Simulation summary

formula, space group, case, functional, remark, result
Pt, Fm-3m, "free-standing 0.68 nm thick (111) film, 3 atomic layers, with 7.5 Cl atoms/nm² adsorbed in an ordered layer on the top face, 300 K, current along [10-1]", r²SCAN on rescaled PBEsol geometries, not checked against measurements; the adsorbed atoms are so close that they probably repel and overlap, conductance per unit width in the ballistic limit 12.5 G₀/nm; ballistic Landauer conductance per cross-sectional area G/A 1.42 ×10¹⁵ S/m²; ballistic conductance per unit area relative to bulk 0.698; (σ/τ)/(σ/τ)_bulk at equal constant τ 0.570; ballistic conductance normalised by that of the bare film for the same transport direction 0.787
non-crystalline Al2O3 layer over a non-crystalline SiO2 underlayer, -, O atom (bonded to 3 Al at 1.76 to 1.92 Å; 2.5 Å from the defect's centre; 3.7 Å into the amorphous Al2O3 from the other interface) at interstitial H (charge -1; 5.4 Å into the amorphous Al2O3 from the interface) in a stack, r²SCAN ΔSCF on HSE06 geometries, atoms' shifts narrowly missed their lab check; one small model of the interface; includes a wider rearrangement of the stack; atoms move off their sites, ΔEB(O 1s) relative to the same atom in the defect-free system -1.39 eV
aluminum nitride AlN, -, "B–Li complex (BAl–LiAl), charge 0, spin 1, about C1 symmetry, nucleus: B with 4 N at 1.61 to 1.66 Å, part of the defect, 1.61 Å from the atom with the most spin", r²SCAN on HSE06 geometries, in a test radical the isotropic part was over 25% off the all-electron value, a_iso(¹¹B) -12.8 MHz; dipolar hyperfine coupling T of ¹¹B (A∥ = a_iso + 2T) 1.06 MHz
non-crystalline In-Zn oxide of metal composition In:Zn = 1:5, -, "O atom (bonded to 2 In and 2 Zn; 3.12 Å from the defect) at two interstitial H from a split H2 (charge 0; as one H on metal and a hydroxyl; the metals nearest to either H are Zn at 1.7 Å, Zn at 1.7 Å, Zn at 2.3 Å, Zn at 2.4 Å and Zn at 2.6 Å)", r2SCAN, such values missed their lab check; a learned potential made the glass, ¹⁷O NMR quadrupolar coupling parameter C_Q 2.56 MHz; electric-field-gradient (EFG) asymmetry η 0.82
zinc-blende GaAs, F-43m, "interstitial Au, charge +1, no free-carrier scattering, 1e20 defects/cm³", PBEsol (partly with r²SCAN force constants) + T-matrix and Boltzmann transport, "the same calculation in r2SCAN missed its lab check on dopants that give free carriers; the defect's scattering is probably a little low; rough, as an atom is too loosely held to be harmonic", lattice thermal conductivity at room temperature with a boundary scattering length of 20 nm 4.32 W/m-K; lattice thermal conductivity at room temperature with a boundary scattering length of 100 nm 7.16 W/m-K; lattice thermal conductivity at room temperature with a boundary scattering length of 1000 nm 10.2 W/m-K
V_Sn center (V = vanadium) in free-standing monolayer SnS2 (1T polytype), -, -, HSE06, such values missed their lab check, (0/+) charge transition level above the VBM 1.08 eV; (0/+) charge transition level below the CBM 1.44 eV; defect level ε(+1/0) with respect to the vacuum level -6.36 eV; (-/0) charge transition level above the VBM 1.10 eV; (-/0) charge transition level below the CBM 1.42 eV; defect level ε(0/-1) with respect to the vacuum level -6.34 eV
single Co adatom on one layer of pseudomorphic Ru on Mo(110), -, -, r²SCAN+rVV10, "this method missed its lab check on metal adatoms; the adatom is partly embedded, or the surface buckles under it; probably depends on the cell's size; the added element's arrangement is assumed", adsorption energy relative to the free atom (negative = bound) -4.163 eV
monoclinic HfO2, P21/c, "Pd on Hf's site, charge +2, spin 1, about C1 symmetry, nucleus: Hf with 7 O at 2.02 to 2.28 Å, 4.11 Å from the atom with the most spin", r²SCAN on HSE06 geometries, hardly checked against measurements for such a metal; the isotropic part lacks core polarization, isotropic component of the ¹⁷⁷Hf hyperfine tensor -9.27 MHz; ¹⁷⁷Hf dipolar HFC A_dip (A∥ = A_iso + 2A_dip) -0.28 MHz